Calculations on B2O6SiSr in R-3 with PBEsol yield a shear modulus (Hill average) of 67.37 GPa, a Young's modulus (Hill average) of 173.8 GPa, an elastic constant C11 of 346.7 GPa, an elastic constant C12 of 85.02 GPa and an elastic constant C13 of 85.73 GPa.
With PBEsol, we obtain for Bi2GeS in I-42d (remark: without LO-TO splitting) a highest zone-center phonon frequency of 209 cm⁻¹.
With HSE06, we obtain for Au3GeSr2 in R-3m (-0.75% biaxial strain in the (0001) plane) a lowest optical phonon at the zone centre (negative if imaginary) of 28.06 cm⁻¹.
With HSE06, we obtain for HfTiPt2W2 in Imm2 a formation energy of -0.3 eV per atom.
Calculations on CaCuO2 in P4/mmm (-1% uniaxial strain along [100]) with r²SCAN yield a density of states within about 0.2 eV of the Fermi level of 0.171 states/eV per atom, a mean Fermi velocity of 6.854 10⁵ m/s, an energy relative to the unstrained cell of 0.942 meV/atom and a uniaxial stress, positive in tension of -2.622 GPa.
With HSE06, we obtain for GaIr2Pd in P4/mmm (on the lattice of Ir2NiGa) a lowest optical phonon at the zone centre (negative if imaginary) of 64.11 cm⁻¹.
With SevenNet-l3i5 (machine-learned potential), we obtain for Al2CFe2La2 in C2/m a formation energy of -0.4 eV per atom.
With PBEsol, we obtain for Al4C2SSe in I-4 an elastic Debye temperature of 589.2 K.
With PET-OMat-S (machine-learned potential), we obtain for BeBi4Ge2Zn in I-4 a bulk modulus of 41 GPa.
With HSE06, we obtain for GaSnTi4 in P-6m2 (-4.5% biaxial strain in the (11-20) plane, other dimensions held) a computed band gap of 0.0 eV.
Calculations on HfZrTi2S8 in P3m1 (-2% uniaxial strain along [11-20]) with rVV10 yield a lowest optical phonon at the zone centre (negative if imaginary) of -44.19 cm⁻¹.
With WC, we obtain for InKO2 in R3m (remark: doubtful: it includes the strain energy of another functional's geometry) a formation energy of -1.6 eV per atom.